1. diamond-cubic Ge (space group Fd-3m), S on Ge's site next to a vacancy of Ge, net spin 0 μB at charge 0 and 1 μB at charge -1: DFT-HSE06 (remark: the spin is unsure; other motions may carry the capture; depends on the cell's size; such barriers missed their lab check, and real ones can be far lower) Marcus barrier height for hole trapping at the defect with charge -1 0.12 eV